Al6Nb (space group C2/m), +1.6% uniaxial strain along [001]
functional: DFT (PBEsol)
N(E) within ~0.2 eV of EF: 0.479 states/eV per atom
strain energy per atom: 2.175 meV per atom
uniaxial normal stress (compression negative): 2.724 GPa

NbBaS3 (space group Pm-3m), +1.5% biaxial strain in the (001) plane, other dimensions held
functional: MS-PBEl
N(E) within ~0.2 eV of EF: 0.297 states/eV per atom
strain energy per atom: 5.622 meV per atom
⟨σ∥⟩ (tension positive): 2.684 GPa

MnPdCoFe3 (space group P3m1), at 20 GPa
functional: DFT (LDA)
N(E) within ~0.2 eV of EF: 1.509 states/eV per atom
spin polarization near EF: -3.66 %
largest local magnetic moment (spin contribution): 2.362 μ_B

Nb2PtAg3 (space group Pmm2)
functional: SCAN
N(E) within ~0.2 eV of EF: 0.429 states/eV per atom